Calculated properties

With r2SCAN, we obtain for InRb₂Br₅ in P4/mmm a Hill-averaged shear modulus G_H of 3.17 GPa, a Young's modulus (Voigt–Reuss–Hill average) of 8.73 GPa, a C11 of 24.22 GPa, a C12 of 1.88 GPa, a C13 of 4.38 GPa and a C33 of 41.77 GPa.

Calculations on Hf3Zr3CoAlIn in P-6 with LDA yield a mean density of states in a window of roughly ±0.4 eV centred on E_F of 1.041 states/eV per atom.